Simulation summary

* Ba4Nb25O40 in No. 10: r2SCAN, with independent particles film's extinction coefficient k at 365 nm 1.07, film's refractive index n at 365 nm 2.27
* Heusler Cu2HfAl: r2SCAN, with independent particles film's extinction coefficient k at 365 nm 2.08, film's refractive index n at 365 nm 3.25
* ZnBe2Te3 in No. 9: r2SCAN+rVV10 with the gap of HSE06, with independent particles film's extinction coefficient k at 365 nm 0.02, film's refractive index n at 365 nm 3.34
* Sc4SiN3 in P63/mmc: r2SCAN, with independent particles film's extinction coefficient k at 365 nm 1.47, film's refractive index n at 365 nm 2.27
* BaNi10P6 in Cmce: r2SCAN, with independent particles film's extinction coefficient k at 365 nm 1.91, film's refractive index n at 365 nm 2.15
* HfTi2N in No. 65: r2SCAN, with independent particles film's extinction coefficient k at 365 nm 2.21, film's refractive index n at 365 nm 2.23
* Y3Pd3Sb4 in I-43d: r2SCAN+rVV10, with independent particles film's extinction coefficient k at 365 nm 2.54, film's refractive index n at 365 nm 3.31
* Cr8O21 in No. 2: r2SCAN with the gap of HSE06, with independent particles film's extinction coefficient k at 365 nm 0.62, film's refractive index n at 365 nm 2.64
* KPr3Te4 in No. 194: r2SCAN, with independent particles film's extinction coefficient k at 365 nm 0.96, film's refractive index n at 365 nm 2.69
* Ba2IrGa in No. 160: r2SCAN, with independent particles film's extinction coefficient k at 365 nm 2.00, film's refractive index n at 365 nm 1.54
* Sc5GeTe4 in No. 87: r2SCAN+rVV10, with independent particles film's extinction coefficient k at 365 nm 1.53, film's refractive index n at 365 nm 2.73
* Mg2Co3O8 in P-1: r2SCAN+U with the gap of HSE06, with independent particles film's extinction coefficient k at 365 nm 0.73, film's refractive index n at 365 nm 3.17
* spinel iron orthogermanate: r2SCAN+U with the gap of HSE06, with independent particles film's extinction coefficient k at 365 nm 0.07, film's refractive index n at 365 nm 2.27
* 3R-calcium digermanide: r2SCAN, with independent particles film's extinction coefficient k at 365 nm 2.97, film's refractive index n at 365 nm 2.75
* HfNbB2 in No. 38: r2SCAN, with independent particles film's extinction coefficient k at 365 nm 2.26, film's refractive index n at 365 nm 3.21
* manganese orthotitanate in No. 95: r2SCAN+U with the gap of HSE06, with independent particles film's extinction coefficient k at 365 nm 0.30, film's refractive index n at 365 nm 2.56
* Ti3Ni2In in No. 123: r2SCAN, with independent particles film's extinction coefficient k at 365 nm 2.84, film's refractive index n at 365 nm 2.92
* LiBa2Ge in No. 160: r2SCAN, with independent particles film's extinction coefficient k at 365 nm 1.54, film's refractive index n at 365 nm 1.58
* Sc2Ir6B in Fm-3m: r2SCAN, with independent particles film's extinction coefficient k at 365 nm 3.28, film's refractive index n at 365 nm 3.23
* Sr3Ge6O9N4 in P3: r2SCAN with the gap of HSE06, with independent particles film's extinction coefficient k at 365 nm 0.00, film's refractive index n at 365 nm 1.89
* Ba2CaO3 in No. 164: r2SCAN with the gap of HSE06, with independent particles film's extinction coefficient k at 365 nm 0.00, film's refractive index n at 365 nm 2.06
* Ta2MnAl3 in No. 194: r2SCAN, with independent particles film's extinction coefficient k at 365 nm 2.68, film's refractive index n at 365 nm 2.66
* Cr2Ta2O11 in No. 166: r2SCAN with the gap of HSE06, with independent particles film's extinction coefficient k at 365 nm 0.07, film's refractive index n at 365 nm 2.72
* SmPtSi in No. 109: r2SCAN, with independent particles film's extinction coefficient k at 365 nm 1.40, film's refractive index n at 365 nm 2.34
* CsBa2Bi2O7 in No. 139: r2SCAN, with independent particles film's extinction coefficient k at 365 nm 0.51, film's refractive index n at 365 nm 2.08
* LaSbTe in No. 129: r2SCAN+rVV10, with independent particles film's extinction coefficient k at 365 nm 1.99, film's refractive index n at 365 nm 3.08
* Cu16Zn6Si7 in No. 225: r2SCAN, with independent particles film's extinction coefficient k at 365 nm 3.49, film's refractive index n at 365 nm 1.91
* Co3Te8 in No. 148: r2SCAN+rVV10, with independent particles film's extinction coefficient k at 365 nm 3.30, film's refractive index n at 365 nm 2.80
* PuIn3 in No. 221: r2SCAN, with independent particles film's extinction coefficient k at 365 nm 2.80, film's refractive index n at 365 nm 1.57
* Ni2Se3 in No. 163: r2SCAN, with independent particles film's extinction coefficient k at 365 nm 2.01, film's refractive index n at 365 nm 1.82
* Bi3InTa4O16 in P2: r2SCAN with the gap of HSE06, with independent particles film's extinction coefficient k at 365 nm 0.00, film's refractive index n at 365 nm 2.40
* CuPdO2 in No. 53: r2SCAN with the gap of HSE06, with independent particles film's extinction coefficient k at 365 nm 1.06, film's refractive index n at 365 nm 3.52